[HSE06+D3(BJ)] Nb2O2I3Br (P1, No. 1) (remark: doubtful): orientationally averaged effective hole mass (harmonic average) = 3.055 m0
[HSE12] intermetallic Cu2AgAl3 (P4/mmm, No. 123): mean density of states in a window of roughly ±0.2 eV centred on E_F = 0.242 states/eV per atom